Simulation summary

compound; space group; system; functional; remark; result
triclinic MnCuO3; P-1; -; DFT (r2SCAN); -; "mass per unit volume 5.74 g/cm³; decomposition energy ΔE_d (compound minus competing phases) 11 meV per atom; atomization energy per atom 4.63 eV/atom"
triclinic EuBa2I5Br; P1; -; DFT-PBE; -; "mass per unit volume 3.83 g/cm³; decomposition energy ΔE_d (compound minus competing phases) 34 meV per atom; atomization energy per atom 3.33 eV/atom"
Na2AgGdBr6; C2; -; r²SCAN+rVV10; the magnetic order is undecided; net magnetization 0.70 μB per atom
orthorhombic AuAgSe; Pnma; -; r²SCAN+rVV10; -; formation energy per atom -0.07 eV/atom
rhombohedral Na2HgC2O6; R-3; -; hybrid DFT (HSE06); -; average volume per atom 12.1 Å³/atom
elpasolite Cs2KAlF6; Fm-3m; -; hybrid DFT (HSE06); -; formation energy per atom -3.30 eV/atom
hexagonal SnAuTb; P63mc; compare: structure; DFT-PBEsol; 4f levels left out; band gap calculated with the PBEsol functional 0.00 eV
cubic BiCs3Se3; P213; -; HSEsol; -; average volume per atom 42.0 Å³/atom